DFT results

FeIr$_3$ (111) in No. 221, top layer FeIr$_3$, then FeIr$_3$ by r²SCAN → tensile surface stress averaged over directions 3.6 N/m
Ca$_6$MgAl (103) in No. 139, top layer half a plane of Mg, then Ca by r²SCAN → tensile surface stress averaged over directions 0.6 N/m
anorpiment (As$_2$S$_3$) in No. 2, (011) facet, top layer S, then S, As, As and S by r²SCAN+rVV10 → tensile surface stress averaged over directions -0.4 N/m
PrNiGe$_2$ (131) in No. 63, top layer Ni, then Ge by r²SCAN → tensile surface stress averaged over directions 1.0 N/m
LaRh$_2$P$_2$ (101) in No. 129, top layer P, then Rh by r²SCAN → tensile surface stress averaged over directions 0.9 N/m
Sc2Cr3Si4 in P41212, (001) surface, ending in half a plane of Cr over Sc by r²SCAN → tensile surface stress averaged over directions 0.3 N/m
InTi$_4$N$_3$ (0001) in No. 194, top layer half a plane of In, then Ti by r²SCAN → tensile surface stress averaged over directions 4.0 N/m
Sc$_4$MgPd$_5$ (110) in No. 123, top layer Sc$_4$MgPd$_5$, then Sc$_4$MgPd$_5$ by r²SCAN → tensile surface stress averaged over directions 1.5 N/m
RhBi$_2$ (001) in No. 14, top layer Bi, then Bi and Rh by r²SCAN → tensile surface stress averaged over directions 0.2 N/m
YPtAs (0001) in No. 194, top layer half a plane of Y, then Pt by r²SCAN → tensile surface stress averaged over directions -0.5 N/m
Mo$_2$CoB$_2$ (001) in No. 71, top layer half a plane of CoB$_2$, then Mo by r²SCAN → tensile surface stress averaged over directions 3.1 N/m
Li$_2$PdSb (100) in No. 216, top layer half a plane of LiPd, then LiSb by r²SCAN → tensile surface stress averaged over directions 0.5 N/m
Ca$_3$PtZn$_3$ (20-1) in No. 12, top layer Ca, then Ca, Ca and Zn by r²SCAN → tensile surface stress averaged over directions 0.6 N/m
Tl in Im-3m, (100) surface, ending in half a plane of Tl over Tl by r²SCAN → tensile surface stress averaged over directions 0.5 N/m
Zr$_2$Nb$_2$C$_3$ (100) in No. 12, top layer half a plane of C, then Zr by r²SCAN → tensile surface stress averaged over directions 0.3 N/m
CaCu4In in F-43m, (100) surface, ending in half a plane of Ca over 2 Cu by r²SCAN → tensile surface stress averaged over directions 1.5 N/m
Sc$_3$S$_4$ (201) in No. 12, top layer S, then Sc by r²SCAN → tensile surface stress averaged over directions 1.3 N/m
Ce(HCO$_2$)$_3$ (11-20) in No. 160, top layer O, then H, C and O by r²SCAN+U → tensile surface stress averaged over directions 0.2 N/m
Hf$_2$CN (10-11) in No. 166, top layer half a plane of N, then Hf by r²SCAN → tensile surface stress averaged over directions -0.2 N/m
Ba$_2$PdO$_2$F$_2$ (001) in No. 139, top layer half a plane of F, then Ba by r²SCAN → tensile surface stress averaged over directions 3.1 N/m
vacancy-ordered double perovskite Cs$_2$TeBr$_6$ (331), top layer 2 Br (out of CsBr$_3$), then CsBr (out of CsBr$_3$) and Te by r²SCAN+rVV10 → tensile surface stress averaged over directions 0.0 N/m
Ca$_3$LaIr (11-1) in No. 12, top layer Ca, then Ca and CaLa by r²SCAN → tensile surface stress averaged over directions 0.3 N/m
beta-SrSi$_2$ (001), top layer Si, then Sr by r²SCAN → tensile surface stress averaged over directions 1.0 N/m
Sr$_2$H$_3$I (10-11) in No. 164, top layer half a plane of H, then H and Sr$_2$I by r²SCAN → tensile surface stress averaged over directions 0.2 N/m
Ca$_2$Pt$_2$Ag (001) in No. 71, top layer Ca, then Pt$_2$Ag by r²SCAN → tensile surface stress averaged over directions 1.7 N/m
Co2ZrAl in Fm-3m, (110) surface, ending in Co2ZrAl over Co2ZrAl by r²SCAN → tensile surface stress averaged over directions 2.4 N/m
HfTiN2 in R-3m, (10-11) surface, ending in half a plane of Ti over N by r²SCAN → tensile surface stress averaged over directions 0.6 N/m
Y$_3$Co$_2$Ge$_3$ (100) in No. 63, top layer Y$_3$Co$_2$Ge$_3$, then Y$_3$Co$_2$Ge$_3$ by r²SCAN → tensile surface stress averaged over directions 1.2 N/m
Cs2Hg3I8·H2O in Cm, (010) surface, ending in HgI over I by r²SCAN+rVV10 → tensile surface stress averaged over directions 0.0 N/m
La2InSi2 in Pbam, (100) surface, ending in half a plane of La over Si by r²SCAN → tensile surface stress averaged over directions 0.3 N/m
GdH3 in P-3c1, (10-10) surface, ending in GdH3 over H by r²SCAN → tensile surface stress averaged over directions 0.3 N/m
stannite Cu$_2$HgSnS$_4$ (101), top layer half a plane of Hg, then S by r²SCAN → tensile surface stress averaged over directions -0.2 N/m